anatase HfO2, neutral Hf_i, 30-atom cell, O-rich by SevenNet-l3i5+D3(BJ) (machine-learned potential) => energy of formation 15.13 eV